- Ir self-diffusion along the Σ3 (111)[1-10] symmetric tilt grain boundary in fcc Ir: RPBE (remark: the same calculation in r2SCAN missed its lab check) migration barrier of the Ir vacancy (along [1-10]) 2.09 eV, migration barrier of the Ir vacancy (along [11-2]) 2.09 eV, migration barrier of the Ir self-interstitial (along [1-10]) 0.18 eV, migration barrier of the Ir self-interstitial (along [11-2]) 0.18 eV
- Ir self-diffusion along the coherent interface of Ir(111) with Ru(0001), CSL-type match of 1:1 surface cells, in-plane rotation 0°, Ru strain 0.5% and 0.5%: RPBE (remark: the same calculation in r2SCAN missed its lab check; an idealized interface) migration barrier of the Ir vacancy (along [-101]) 2.43 eV, migration barrier of the Ir vacancy (along [1-21]) 2.43 eV
- Ir self-diffusion along the coincidence interface of Ir(111) with Ti(0001), CSL-type match of 16:13 surface cells, in-plane rotation 13.9°, Ti strain 2.7% and 2.7%: r2SCAN meta-GGA (remark: this method missed its lab check; an idealized interface; metastable, as the host can rebuild around the defect; the interface's composition is only metastable; a lower structure of the clean boundary exists) migration barrier of the Ir vacancy (along [-101]) 2.09 eV, migration barrier of the Ir vacancy (along [1-21]) 2.09 eV, migration barrier of the Ir self-interstitial (along [-101]) 0.99 eV, migration barrier of the Ir self-interstitial (along [1-21]) 0.99 eV